Zr<sub>4</sub>Al<sub>3</sub> [P6/mmm], O at a vacancy of Al near Al on Zr's site, on one Zr 2d site
functional: RPBE
remark: not checked against measurements
formation energy relative to that of interstitial O next to a vacancy of Zr, vacancy on the 2d Zr site: -0.42 eV

amorphous In-Ga-Zn oxide (In:Ga:Zn = 5:1:6), Zn atom (bonded to 4 O; 2.70 Å from the defect) at interstitial H (charge -1; as a hydroxyl; nearest metals Zn at 2.2 Å, Zn at 2.4 Å, In at 2.5 Å, Zn at 2.7 Å and In at 2.7 Å)
functional: HSE06 on r²SCAN geometries
remark: such values missed their lab check; a learned potential made the glass; it may ionize in a larger cell; metals trap two of the electrons, and in HSE06 such forms are almost never as stable as charge +1
⁶⁷Zn quadrupole coupling C_Q (eQV_zz/h): 36.2 MHz

Si [P6<sub>3</sub>/mmc], hexagonal-diamond structure, in shear on (10-10) along [-12-10], other stresses relaxed
functional: r²SCAN
minimum Si–Si distance at maximum stress among atoms that are neighbors in the unstrained crystal: 2.3 Å
longest Si–Si bond length at peak stress (bonds as defined in the unstrained crystal): 2.42 Å

reaction AlCpI* → Al(Cp)* + I* on Al/Cu-terminated η2-CuAl(001) (axes b < c < a)
functional: harmonic transition-state theory on r²SCAN+rVV10//rev-vdW-DF2
remark: the same calculation in rev-vdW-DF2 missed its lab check on barriers; an adsorbate has partly split
log10(k<sub>f</sub>/s⁻¹) at 200 °C: 6.1
log10(k<sub>f</sub>/s⁻¹) at 300 °C: 6.9
log10(k<sub>f</sub>/s⁻¹) at 400 °C: 7.5

amorphous indium zinc oxide with an atomic In:Zn ratio of 1:5, Zn atom (bonded to 4 O; 3.37 Å from the defect) at interstitial H (charge -1; as H on metal; nearest metals Zn at 1.6 Å, Zn at 1.7 Å, Zn at 2.4 Å, Zn at 2.5 Å and In at 3.1 Å)
functional: LAK on r²SCAN geometries
remark: such values missed their lab check; a learned potential made the glass; usually not the lowest form at this charge
⁶⁷Zn quadrupole coupling C_Q (eQV_zz/h): -9.9 MHz

LiIr3 [Imm2]
functional: r²SCAN with spin–orbit coupling + Boltzmann transport
remark: the same calculation in r2SCAN missed its lab check
phonon-limited electron mean free path at 295 K along the a axis, calculated as ρλ divided by the phonon-limited resistivity: 5.40 nm
b-axis electron mean free path at 295 K, ρλ/ρ<sub>ph</sub>: 4.20 nm
λ<sub>c</sub> at 295 K, electron mean free path from (ρλ)_c/ρ<sub>ph</sub>,c: 4.47 nm
λ<sub>e</sub> along a (current-weighted, T = 295 K): 6.13 nm
b-axis electron mean free path at 295 K (current-weighted average): 4.90 nm
electron mean free path along [001], weighted by contribution to the current, at 295 K: 4.92 nm

(10-10) face of GaN with one F adsorbed on each topmost Ga site and one H on each topmost N site, etch step *GaF + *NH + HF(g) → *GaF-F + *NH-H (HF splitting its H-F bond over GaF and NH), simulation box with 0.99 nm² in-plane area
functional: r²SCAN+rVV10
Ga-F distance at the transition state (a bond that the reaction forms): 2.02 Å
N-H distance at the transition state (a bond that the reaction forms): 1.24 Å
scissile F–H bond length in the transition structure: 1.16 Å
lower bound on the imaginary frequency of the transition state: 485 cm-1

alpha-Al<sub>2</sub>O<sub>3</sub> [R-3c], defect pair of a missing Al atom and a Hf-for-Al substitution (V<sub>Al</sub>–Hf<sub>Al</sub>), charge -3, spin 1/2, about C1 symmetry, nucleus: Al with 6 O at 1.85 to 2.01 Å, 3.62 Å from the atom with the most spin
functional: PBEsol on HSE06 geometries
remark: the isotropic part lacks core polarization
isotropic component of the aluminum-27 hyperfine interaction: 19.0 MHz
b(²⁷Al) = (A<sub>∥</sub> − A<sub>iso</sub>)/2: 1.55 MHz

amorphous InGaZnO_x (In/Ga/Zn molar ratio 1/3/6), Ga atom (with a share of the trapped electrons; neighbours O at 1.88, 1.88 and 1.95 Å; nearest metal Ga at 2.43 Å; 2.11 Å from the defect) at an O vacancy holding one H (charge -1; as H on metal; the missing O was bonded to 1 Ga and 3 Zn; nearest metals Zn at 1.9 Å, Zn at 2.0 Å, Ga at 2.1 Å, Zn at 2.7 Å and Ga at 2.8 Å)
functional: HSE06 on r²SCAN geometries
remark: such values missed their lab check; a learned potential made the glass; metals trap two of the electrons, and in HSE06 such forms are almost never as stable as charge +1; the sign means little, as η is near 1
⁷¹Ga quadrupolar coupling constant C_Q: 30.8 MHz
EFG tensor asymmetry: 0.99

amorphous indium zinc oxide with an atomic In:Zn ratio of 2:1, O atom (bonded to 2 In and 2 Zn; 3.42 Å from the defect) at interstitial H (charge +1; as a hydroxyl; nearest metals Zn at 2.4 Å, In at 2.8 Å, In at 2.8 Å, In at 2.9 Å and In at 3.2 Å)
functional: r²SCAN
remark: such values missed their lab check; a learned potential made the glass
¹⁷O quadrupole coupling C_Q (eQV_zz/h): -2.05 MHz
EFG tensor asymmetry: 0.82

bare Cu(100), ordered monolayer of the sulfonic acid C4H10O3S (R-SO3H → RSO3* + ½ H2, R = butyl)
functional: optB88-vdW on rev-vdW-DF2 geometries
remark: not checked against measurements; a small difference, which magnifies errors
differential reaction energy per molecule from 3.94 to 4.51 molecules/nm² (negative = favorable): -2.1 eV
differential reaction energy per molecule from 4.51 to 5.26 molecules/nm² (negative = favorable): -1.0 eV

diffusion of the interstitial F along the coincidence interface of RuAl(110) with Ti-terminated TiN(111), matched at 13:21 surface cells, rotated by 11.3°, TiN strained by 1.7% and -1.2%
functional: r²SCAN
remark: this method missed its lab check; an idealized interface
ΔE<sub>m</sub> ([001]): 1.72 eV
ΔE<sub>m</sub> ([1-10]): 1.97 eV
migration barrier along the easiest direction, referenced to bulk: 1.60 eV
migration barrier in the easiest direction minus the bulk's, plus the segregation energy: -1.57 eV

clean Ir(111) single-crystal surface, ordered monolayer of the sulfonic acid C4H10O3S (R-SO3H → RSO3* + ½ H2, R = butyl), 3.93 molecules per square nanometre, with 1 in the computational cell
functional: BEEF-vdW on rev-vdW-DF2 geometries
remark: this kind of calculation missed its lab check; such changes were mostly too negative
work function change upon coating: -0.35 eV

alpha-quartz SiO2 [P3221], As on Si's site next to Ga on Si's site, charge +1, spin 1/2, about C1 symmetry, nucleus: Si with 4 O at 1.60 to 1.63 Å, 3.85 Å from the atom with the most spin
functional: r²SCAN on HSE06 geometries
remark: HSE06, which gave the structure, may spread the hole too far; the isotropic part lacks core polarization
isotropic hyperfine interaction with the ²⁹Si nucleus: 4.70 MHz
A<sub>dip</sub>(²⁹Si) (A∥ = A<sub>iso</sub> + 2A_dip): -0.40 MHz

gaseous CCl2I2, name: dichlorodiiodomethane
functional: G0W0@ωB97X-D3(BJ)//ωB97X-D3(BJ)
IE of occupied level 7, numbered from the top with degenerate levels merged: 12.6 eV
IE of occupied level 8, numbered from the top with degenerate levels merged: 15.2 eV
IE of occupied level 9, numbered from the top with degenerate levels merged: 15.9 eV
IE of occupied level 10, numbered from the top with degenerate levels merged: 19.3 eV

gas-phase dissociative electron attachment e⁻ + Zr(NMe2)3(OSiH3) → Zr(NMe2)3⁻ + SiH3O
functional: r²SCAN-D4//ωB97X-D3(BJ)
remark: not checked against measurements
thermochemical reaction threshold ΔE(0 K): 5.57 eV

bare wurtzite ZnO(10-10), ordered monolayer of the phosphonic acid C6H2F5O3P (R-PO(OH)2 → RPO3H* + H*, R = pentafluorophenyl, H* on a surface anion), 2.98 molecules per nm², 1 per cell
functional: BEEF-vdW on rev-vdW-DF2 geometries
remark: this kind of calculation missed its lab check; such changes were mostly too negative
work function shift ΔΦ on coating (vacuum-level step, excluding band bending): 1.06 eV

amorphous gallium zinc oxide with an atomic Ga:Zn ratio of 1:5, Zn atom (bonded to 4 O; 3.30 Å from the defect) at an O vacancy holding two H (charge 0; as two H on metals; the missing O was bonded to 1 Ga and 3 Zn; nearest metals Ga at 1.6 Å, Zn at 2.1 Å, Zn at 2.2 Å, Zn at 3.0 Å and Zn at 3.5 Å)
functional: HSE06 on r²SCAN geometries
remark: such values missed their lab check; a learned potential made the glass; includes a lasting rearrangement of the glass
⁶⁷Zn quadrupole coupling C_Q (eQV_zz/h): 28.7 MHz

Y/Mo co-substituted Pca2₁ HfO<sub>2</sub> (Y on 6.25% of cation sites, Mo on 3.12% of cation sites), no applied stress, one quasirandom Hf<sub>29</sub>Y<sub>2</sub>MoO<sub>64</sub> supercell, single-domain homogeneous reversal by way of the T phase (P4_2/nmc)
functional: LDA
remark: not checked against measurements
ΔE between final and initial polarization states, E<sub>final</sub> − E<sub>initial</sub>, with dopants kept on their original sites: -6.2 meV per formula unit
P<sub>sp</sub> (half the switching charge along c): 56.1 μC/cm²

quartz-type GeO<sub>2</sub>, Y-for-Ge substitution (Y<sub>Ge</sub>), charge +2, spin 3/2, about C1 symmetry, nucleus: O with 1 Ge at 1.71 Å and 1 Y at 1.98 Å, 2.96 Å from the atom with the most spin
functional: r²SCAN on HSE06 geometries
remark: a lower, rearranged state exists; a state with opposed spins is lower; the ground state is unsure; in a test radical the isotropic part was over 25% off the all-electron value
¹⁷O isotropic hyperfine coupling constant: -4.32 MHz
uniaxial hyperfine constant b of the oxygen-17 nucleus (A∥ = a + 2b): -4.43 MHz

CuAu-ordered GaAlAs2 [P-4m2], Sr on Al's site, an ordered alloy
functional: DD-RSH-CAM
Sr–As nearest-neighbour bond length for charge +1: 2.92 Å
off-center distance of the Sr dopant, charge state +1: 0.84 Å
Sr–As nearest-neighbour bond length for charge 0: 2.83 Å
off-center distance of the Sr dopant, charge state 0: 0.71 Å
Sr–As nearest-neighbour bond length for charge -1: 2.88 Å
off-center distance of the Sr dopant, charge state -1: 0.61 Å

Ti<sub>2</sub>AlN [P6<sub>3</sub>/mmc], Pd-for-Ti substitution (Pd<sub>Ti</sub>)
functional: RPBE on r²SCAN geometries
remark: not checked against measurements
solution energy of Pd relative to bulk Pd and bulk Ti: 1.88 eV

interstitial H near the interface of amorphous Al2O3 on ZnO(11-20), 5.5 Å into the ZnO from interface 1, bonded to 1 O at charge +1, bonded to 3 Zn at charge -1, Fermi level at the VBM of ZnO, against H2 molecules
functional: HSE06
remark: one site in one model; not checked against measurements
ΔE<sub>f</sub>, charge state +1: -1.66 eV
ΔE<sub>f</sub>, charge state 0: 2.60 eV
ΔE<sub>f</sub>, charge state -1: 4.65 eV

C on Si's site with added H near the interface of nitrided SiO2 on the polar faces of 4H-SiC, 0.7 Å into 4H-SiC from interface 1, Si face (0001) of 4H-SiC against nitrided SiO<sub>2</sub>
functional: HSE06
remark: one site in one model; the passivant doesn't stay bonded at the defect; not checked against measurements
binding energy E<sub>b</sub> referenced to an isolated H atom, positive for a bound state, with the defect charge unchanged at +1: 4.08 eV
binding energy E<sub>b</sub> referenced to an isolated H atom, positive for a bound state, with the defect charge unchanged at 0: 2.90 eV
E<sub>bind</sub> relative to an isolated H atom (Fermi energy at the 4H-SiC VBM, positive for exothermic binding): 4.08 eV
E<sub>bind</sub>(H) (isolated-atom reference, exothermic positive, E<sub>F</sub> at midgap of 4H-SiC): 2.90 eV

splitting of surface-bound Ni(CH<sub>2</sub>CHCH<sub>2</sub>)<sub>2</sub> into surface-bound Ni(CH<sub>2</sub>CHCH<sub>2</sub>)(CH<sub>2</sub>CHCH) and H on the Ni/Si-terminated (111) face of NiSi already carrying 7.8 adsorbed nickel atoms per square nanometer, slab area 1.16 × 10⁻¹⁴ cm² per cell
functional: r²SCAN+rVV10//rev-vdW-DF2
remark: the same calculation in rev-vdW-DF2 missed its lab check on clean surfaces' barriers; an adsorbed state may be short-lived; the barrier may be far too high, as the path may not begin at the reactant's lowest pose; a lower path, on which other bonds change too, may exist
E<sub>TS</sub> − E<sub>IS</sub>, with the adsorbed reactant as initial state: 1.18 eV

C [Fd-3m], C-site Si impurity at the Frank partial bounding an extrinsic stacking fault, Burgers vector 1/3⟨111⟩, line along ⟨110⟩, fault plane (111), core structure: 5/7 ring, with every atom fourfold, one defect per 10.1 Å of line
functional: dielectric-dependent r²SCAN hybrid on r²SCAN geometries
remark: the same calculation in r2SCAN missed its lab check in Si
binding energy to the dislocation in charge state 0 (positive = attractive): 3.43 eV

SiH3SiH2 adsorbed on Si-terminated tetragonal WSi2(112) precovered with 9.6 Si per nm², 1.24 nm² cell
functional: optB88-vdW//rev-vdW-DF2
remark: the same calculation in rev-vdW-DF2 missed its lab check on clean surfaces; the surface itself rearranges
formation energy w.r.t. SiH<sub>4</sub>(g) + H<sub>2</sub>(g): -0.87 eV
shift in adsorption energy vs. the clean surface (positive if weaker): 0.11 eV

SiH<sub>2</sub>I<sub>2</sub>* dissociation to SiH<sub>2</sub>I* + I* over Si-precovered, Si-terminated NbSi<sub>2</sub>(10-12) (13.7 adatoms/nm²), slab area 1.53 × 10⁻¹⁴ cm² per cell
functional: r²SCAN+rVV10//rev-vdW-DF2
remark: not checked against measurements; the surface itself rearranges; the layer has a lower arrangement that the search missed
energy change of the surface reaction, each species adsorbed on its own: -1.30 eV

nitrogen on the oxygen site near the Al<sub>2</sub>O<sub>3</sub>/Al<sub>0.25</sub>Ga<sub>0.75</sub>N(0001) interface, depth 1.7 Å in a-Al<sub>2</sub>O<sub>3</sub> from interface 2 with the N face (000-1) of Al<sub>0.25</sub>Ga<sub>0.75</sub>N, site with 3 Al neighbours
functional: HSE06
remark: one site in one model; a lower electronic state wasn't relaxed; includes a wider rearrangement of the stack; not converged with the cell's size; this method missed its lab check
effective correlation energy U_eff at charge state +2: 1.17 eV

uncovered (110) face of molybdenum, band of the umbrella of CH3 bonded to C (mixed with the antisymmetric deformation of CH3 bonded to C; the lower in wavenumber of 2 such; 2 modes per cell) at the reacting site after the step ZnEt2 → ZnEt* + Et*, computational cell 1.1 nm² in area
functional: r²SCAN+rVV10
remark: such values missed their lab check in r2SCAN+rVV10; the product may have lower forms
ω<sub>harm</sub> (intensity-weighted mean): 1396 cm-1

4H-SiC, defect pair of a Sc-for-Si substitution and a P-for-C substitution (Sc<sub>Si</sub>–P<sub>C</sub>), 4H polytype, charge +1, spin 1/2, on the quasi-cubic site of C and the quasi-cubic site of Si, about Cs symmetry, nucleus: Sc with 4 C at 2.07 to 2.37 Å and 1 P at 2.43 Å, part of the defect, 2.14 Å from the atom with the most spin
functional: DD-PBE0 on HSE06 geometries
remark: not checked against measurements
eQV_zz/h at the ⁴⁵Sc nucleus: 15.3 MHz

an O vacancy with added H near the interface of amorphous Al2O3 on β-Ga2O3(-201), 6.0 Å into the β-Ga2O3 from interface 1
functional: r²SCAN
remark: one site in one model; a metastable level in HSE06; the passivant doesn't stay bonded at the defect; the same calculation in HSE06 missed its lab check
(+2/+1) CTL referenced to the VBM of β-Ga<sub>2</sub>O<sub>3</sub>: 0.47 eV